r²SCAN run on coincidence interface of Al(111) with Al2-terminated α-Al2O3(0001), domain-matched at 3:1 surface unit cells, 30° twist, Al2O3 carrying strains of 2.8% and 2.8% (remark: an idealized interface; the interface's composition is only metastable) finished: shortest Al-Al distance across the interface = 2.65 Å, shortest Al-O distance across the interface = 3.69 Å
HSE06 on r2SCAN geometries run on Al-substituted 4H-SiC (P63mc, dopant concentration 7.6×10²⁰ cm⁻³, 1.56% of Si positions), neutral dopants periodically arranged on hexagonal sites (4 C neighbors, symmetry 3m), undoped lattice constants from r2SCAN, SOC omitted (remark: this method missed its lab check; another form is close in energy, and other methods may prefer it) finished: m_opt (pristine host, rigid-band model, equal hole density) = 1.06 m₀, unscreened plasma frequency ħω_p (rigid-band model of the undoped host, same hole density) = 0.993 eV
scalar-relativistic PBE0 run on isolated Cd⁰–La⁰ atom pair, ΔE = E_pair − ΣE_atom, lowest electronic state identified (remark: not checked against measurements) finished: potential energy of interaction with the atoms 2.4 Å apart = 1.231 eV, potential energy of interaction with the atoms 2.6 Å apart = 0.269 eV, potential energy of interaction with the atoms 2.8 Å apart = -0.182 eV, potential energy of interaction with the atoms 3 Å apart = -0.356 eV
B2GP-PLYP-D3(BJ)//ωB97X-D3(BJ) run on gas-phase dissociative ionization e⁻ + n-C3F7 → C3F6 + F⁺ + 2 e⁻, parent molecule: heptafluoropropyl radical (remark: not checked against measurements) finished: thermochemical threshold at 0 K = 19.85 eV
r2SCAN+rVV10 run on Si2H6 adsorbate on a clean NiSi(010) substrate, space group Pnma (No. 62, standard setting), b shortest, molecular adsorption, coverage 0.89 nm⁻² (remark: the thin slab distorts; the surface is metastable, as it has a lower form; at best metastable, as a reacted form is lower in r2SCAN+rVV10; some Bader basins are ill defined) finished: q_ads (Bader, net) = 0.16 e
optB88-vdW//r2SCAN+rVV10 run on bare Mo(110), Mo(CO)6 adsorbed on a full inhibitor layer of 1-octanethiol (bound by OctSH → C8H17S* + ½ H2; 5.9 per nm²), 1.54 nm² cell (remark: not checked against measurements) finished: molecular adsorption energy (negative if bound) = -0.49 eV
r2SCAN-D4/SMD//B3LYP-D4 with no outer waters run on aqueous conversion of [In(C2H8N2)2(H2O)2]³⁺ (octahedral, singlet, ligand bound by 4 amine N) to [In(C2H8N2)(C2H9N2)(OH)(H2O)2]³⁺ (octahedral, singlet, ligand bound by 3 amine N, protonated at amine N), balanced by liquid water; ligand, in any protonation state: ethylenediamine (remark: not checked against measurements) finished: standard-state Gibbs free energy change (25 °C) = 11.2 kJ/mol
detailed balance with unit sticking on rev-vdW-DF2 run on TiI3 adsorbed on Si/Ti-terminated C54-TiSi2(131) (axes a < b < c) (remark: this method missed its lab check on binding energies) finished: log10 of the desorption rate constant in s⁻¹ at 200 °C = -30.2, log10 of the desorption rate constant in s⁻¹ at 300 °C = -21.8, log10 of the desorption rate constant in s⁻¹ at 400 °C = -15.9
RPBE on r2SCAN geometries run on cubic Al1 Ru1 [Pm-3m, #221], Ag impurity, chemical potentials bounded by the elemental phases or spontaneous vacancy formation, competing compounds not considered (remark: the same calculation in r2SCAN missed its lab check; this route is in doubt) finished: equilibrium activation energy for diffusion by the Ru vacancy mechanism, relative to its most stable site (Ru-rich limit) = 3.65 eV, equilibrium activation energy Q for diffusion via Al vacancies in the Ru-rich limit, measured from its lowest-energy site = 6.37 eV, equilibrium activation energy Q for diffusion via Ru vacancies in the Al-rich limit, measured from its lowest-energy site = 2.38 eV, equilibrium activation energy for diffusion by the Al vacancy mechanism, relative to its most stable site (Al-rich limit) = 10.17 eV
r2SCAN+rVV10 run on unsupported (110) nanosheet comprising 16 cationic layers of m-Hf0.5Zr0.5O2 (P21/c), Hf and Zr alternating from plane to plane, clean and uncapped (remark: the same calculation in HSE06 missed its lab check; the k-mesh can miss a band edge) finished: bulk-referenced IP of the surface with the higher vacuum energy = 6.24 eV, ionisation potential from the bulk valence band maximum at the lower-vacuum-level face = 6.07 eV
PBEsol run on Pca2₁ HfO2 with Gd on 6.25% and Ta on 6.25% of the cation sites, 0 GPa, Hf28Gd2Ta2O64 quasirandom supercell, single configuration (remark: not checked against measurements) finished: Hill bulk modulus, BH = 214 GPa, polycrystalline shear modulus in the Hill approximation = 109 GPa
DD-RSH-CAM run on In3AlAs4 [P-43m], Hf on Al's site, an ordered alloy (remark: this method missed its lab check) finished: highest stable charge q = 1 e, lowest value of q among the stable charge states = 0.00 e
PBE0-D3(BJ)//ωB97X-D3(BJ) run on gas-phase ion-pair formation e⁻ + AlMe(PH3) → Al(PH3)⁺ + CH3⁻ + e⁻ (remark: not checked against measurements) finished: thermochemical threshold at 0 K = 8.28 eV
HSE06 on r2SCAN+rVV10 geometries run on cerium-doped ZrO2 in the polar Pca2_1 phase, Ce on 3.12% of cation sites, σ = 0, Zr31CeO64 SQS (one configuration), lowest path found for P reversal of 32 f.u., no constraint on the path finished: theoretical VBM–CBM gap (at the transition state) = 4.15 eV
PBE0-D3(BJ)/SMD//B3LYP-D4 with no outer waters run on the aqueous conversion of [MnF2(H2O)4] (octahedral, sextet) to [MnF2(H2O)2] (tetrahedral, sextet), balanced by liquid water (remark: not checked against measurements) finished: standard-state Gibbs free energy change (25 °C) = -4.5 kJ/mol
HSE06-D3(BJ)//r2SCAN+rVV10 run on amorphous Al2O3 with 7.2 OH per nm², inhibitor layer of pentanenitrile (bound by BuCN + H* → C5H10N*), 1.11 nm² cell (remark: r2SCAN+rVV10 missed its lab check on layers' densities and losses; one patch of a glass that a learned potential made; sensitive to the site; the slab has a lower form; this layer may not form) finished: areal density at saturation (limit: no sites left, or further molecules bound more than 0.5 eV less strongly than the first) = 4.5 molecules per nm²
LAK on r2SCAN geometries run on non-crystalline In–Ga–Zn oxide with [In]:[Ga]:[Zn] = 1:4:1, O atom (bonded to 4 Ga at 1.84 to 2.28 Å), pristine structure from quench run 1 (remark: such values missed their lab check; a learned potential made the glass) finished: ¹⁷O quadrupolar coupling constant C_Q = 4.16 MHz
ωB97M-V//ωB97X-D3(BJ) run on gas-phase electron-impact dissociative ionization C(OH) + e⁻ → OH⁺ + C + 2e⁻ (remark: not checked against measurements) finished: thermochemical threshold at 0 K = 18.56 eV
LAK on r2SCAN geometries run on non-crystalline In–Ga–Zn oxide with [In]:[Ga]:[Zn] = 2:1:1, Ga atom (bonded to 4 O; 2.96 Å from the defect) at interstitial H (charge -1; as a hydroxyl; nearest metals In at 2.5 Å, In at 2.7 Å, Zn at 2.7 Å, In at 2.8 Å and Ga at 3.0 Å) (remark: such values missed their lab check; a learned potential made the glass; metals trap two of the electrons, and in HSE06 such forms are almost never as stable as charge +1; includes a lasting rearrangement of the glass) finished: quadrupole interaction constant C_Q of the ⁷¹Ga nucleus = -12.6 MHz
r2SCAN on HSE06 geometries run on zinc-blende SiGe, (B_{Ge}–H_{i}) defect complex, an ordered alloy, charge -1, spin 1/2, about C3v symmetry, nucleus: Si with 4 Ge at 2.39 to 2.41 Å, 3.71 Å from the atom with the most spin, mean of 3 alike (remark: this charge is never the stable one; probably depends on the cell's size) finished: Voronoi atomic spin population ρ = 0.023 electrons
rev-vdW-DF2 run on Ru(C6H6)(chd) adsorbed on Ru(0001) precovered with 7.5 H per nm², 1.59 nm² cell, chd: 1,3-cyclohexadiene finished: shortest C–Ru bond length between adsorbate and surface = 2.24 Å, d_max(Ru-C) within the adsorbate = 2.32 Å, longest intra-adsorbate C-C bond length = 1.54 Å
rev-vdW-DF2 run on amorphous SiO2 with a surface OH density of 4.1 nm⁻², band of the O-H stretch of hydrogen-bonded OH bonded to Si (the lower in wavenumber of 2 such; one mode per cell) at the reacting site before the step O-H* + SiH3(NiPr2) → O-SiH3* + HNiPr2, cell covering 1.5 square nanometres (remark: not checked against measurements; one small patch, and a learned potential made the glass) finished: integrated IR absorption intensity per cell, polarised along the surface normal = 30 km/mol
transition-state theory on r2SCAN+rVV10 run on pristine (100) surface of TiN, bis(ethylcyclopentadienyl)ruthenium adsorbed on a full inhibitor layer of aniline (bound by aniline → C6H6N* + ½ H2; 4.5 per nm²), cell footprint 1.78 nm² (remark: not checked against measurements; with estimated vibrations) finished: log10 k_des (k_des in s⁻¹) for desorption of the intact molecule at 150 °C = 12.5
r2SCAN+rVV10 run on amorphous MoO3 with 4.1 OH per nm² (a model of molybdenum's native oxide), MoO2Cl2 adsorbed on a full inhibitor layer of butanethiol (bound by BuSH + OH* → C4H9S* + H2O; 4.1 per nm²), 1.46 nm² cell (remark: not checked against measurements; one patch of a glass that a learned potential made) finished: molecular adsorption energy (negative if bound) = -0.61 eV
r2SCAN+rVV10 run on bare monoclinic ZrO2(-111), surface Zr atom (bonded to 6 O, and to O of the adsorbate; 1.0 Å below the adsorbate-free surface's top heavy atom; one of 2 alike) beside intact adsorbed hexafluoroacetylacetone (enol), coverage 0.75 per nm² (remark: at best metastable, as a reacted form is lower) finished: smallest bonded Zr–O distance = 2.09 Å, length of the longest zirconium–oxygen bond = 2.32 Å, distance from surface Zr to the bonded O atom of the adsorbate = 2.13 Å
HSE06 run on wurtzite AlN, (Ge_{Al}–N_{i}) defect complex, most stable geometry for each charge state (remark: not checked against measurements) finished: relaxation volume in charge state -2 with the Fermi level at the valence band maximum = 14.2 Å^3, relaxation volume at charge -2, Fermi level at the bottom of the conduction band = 0.2 Å^3, strain derivative of the defect formation energy, dE_f/dε, for biaxial tension in the (001) plane, q = -2, EF at the VBM = -391 meV/%, strain derivative of the defect formation energy for uniaxial stress along [100] (tensile strain positive), charge state -2, EF at the VBM, minimum over defect orientations = -171 meV/%, formation energy change per unit tensile strain under [100] uniaxial stress, highest value over orientations, q = -2, EF at the valence band maximum = -74 meV/%
ωB97M-V/C-PCM//B3LYP-D4 run on reaction of F⁻ with the GeH(GeH3)(OH)–H cluster model of Ge that breaks the Ge–H bond in water, explicit solvation by 3 further H2O, 1 mol dm⁻³ etchant, associative mechanism as an alternative to the lowest route found (remark: this method missed its lab check; ωB97M-V's barriers for Ge and SiGe are far above those from measured etch rates) finished: overall free-energy barrier ΔG‡ (25 °C, largest climb from the reactants or any earlier minimum) = 141.2 kJ/mol
r2SCAN-D4//ωB97X-D3(BJ) run on gaseous SiOI, name: iodooxosilicon finished: AIE = 8.81 eV
optB88-vdW//r2SCAN+rVV10 run on a-TiO2 (4.1 OH/nm²), bis(ethylcyclopentadienyl)ruthenium adsorbed on a full inhibitor layer of bis(dimethylamino)dimethylsilane (bound by SiMe2(NMe2)2 + H* → SiC4H12N* + C2H7N; 2.0 per nm²), cell footprint 1.46 nm² (remark: not checked against measurements; one patch of a glass that a learned potential made) finished: molecular adsorption energy (negative if bound) = -1.04 eV
r2SCAN+rVV10 run on hydroxylated bixbyite In2O3(111), with 3.4 bridging OH per nm², band of the skeletal bend at Si bonded to three C and O (mixed with the skeletal bend at In bonded to six O; the lower in wavenumber of 2 such; one mode per cell) at the reacting site after the step O-H* + SiMe3(NMe2) → O-SiMe3* + HNMe2, 1.8 nm² cell (remark: such values missed their lab check in r2SCAN+rVV10; noisy force constants; the product may have lower forms; less sure, as it couples to atoms that were held) finished: harm. freq. = 306 cm-1, harmonic frequency of the deuterated isotopologue (D replacing H) = 282 cm-1
ωB97X-D3(BJ) run on transition state of the gas-phase reaction SiCl3(CH2CH2CH3) + SiH3OSiOSiH3 → SiCl(OSiH3)2(SiCl2(CH2CH2CH3)), singlet path; second reactant: a molecular model of a twofold Si, which is a silylene; surface modeled: silica finished: magnitude of the imaginary vibrational frequency = 155 cm-1, Hirshfeld partial charge summed over the first reactant's atoms = -0.15 e
r2SCAN+rVV10 run on Ca and Hf co-doped wurtzite AlN (8.33% and 8.33% of cation sites, respectively), (0001) layer biaxially strained by +1%, one quasi-random Al40Ca4Hf4N48 structure, one polar domain (remark: not checked against measurements) finished: elastic stiffness C11 = 319 GPa, elastic stiffness C12 = 129 GPa, elastic stiffness C13 = 116 GPa, elastic stiffness C33 = 266 GPa, elastic stiffness C44 = 106 GPa